Calculated properties

Task: estimate the DFT (PBEsol) result for LaNa<sub>2</sub>AgI<sub>6</sub> (#146).
Answer: G<sub>VRH</sub> 5.35 GPa, polycrystalline Young's modulus (Hill) 14.70 GPa, C<sub>11</sub> 24.95 GPa, C<sub>12</sub> 14.86 GPa and C<sub>13</sub> 16.44 GPa

Q: What does PET-OMAD-S (machine-learned potential) give for AgCu<sub>3</sub>K<sub>4</sub> (#25)?
A: The G<sub>VRH</sub> is 6.15 GPa, the polycrystalline Young's modulus (Hill) is 16.10 GPa, the highest phonon frequency at q = 0 for the cell used in the calculation is 251.7 cm-1, the isotropic Poisson ratio (VRH) is 0.309, the polycrystalline longitudinal sound velocity is 2.731 km/s and the transverse sound velocity v<sub>t</sub> of the polycrystalline aggregate is 1.435 km/s.

Task: estimate the PET-OMat-S (machine-learned potential) result for Zn<sub>10</sub>AuPd (#12).
Answer: G<sub>VRH</sub> 17.90 GPa, polycrystalline Young's modulus (Hill) 50.18 GPa, isotropic Poisson ratio (VRH) 0.402, polycrystalline longitudinal sound velocity 3.512 km/s, transverse sound velocity v<sub>t</sub> of the polycrystalline aggregate 1.423 km/s and elastic-constant Debye temperature T<sub>D</sub> 194.6 K

Task: estimate the MACE-MPA-0 (machine-learned potential) result for Fe4GaAlSn2 (Pmmm) (remark: doubtful: it relaxed to a cell whose proportions differ from the given one's by over 8%).
Answer: G<sub>VRH</sub> 41.38 GPa, polycrystalline Young's modulus (Hill) 110.7 GPa, isotropic Poisson ratio (VRH) 0.338, polycrystalline longitudinal sound velocity 4.552 km/s, transverse sound velocity v<sub>t</sub> of the polycrystalline aggregate 2.252 km/s and elastic-constant Debye temperature T<sub>D</sub> 310.9 K